Calculated properties

1. gaseous Te(SiMe3)Cl, name: chloro(trimethylsilyl)tellurium: ωB97M-V//ωB97X-D3(BJ) Te 5p weight in the excess-electron MO of the relaxed anion 67 %, Cl 3p weight in the excess-electron MO of the relaxed anion 26 %, RMS radius of the excess-electron orbital in the relaxed anion 2.2 Å
2. gaseous TeS, name: tellurium monosulfide: ωB97M-V//ωB97X-D3(BJ) Te 5p weight in the excess-electron MO of the relaxed anion 59 %, S 3p weight in the excess-electron MO of the relaxed anion 40 %, RMS radius of the excess-electron orbital in the relaxed anion 2.0 Å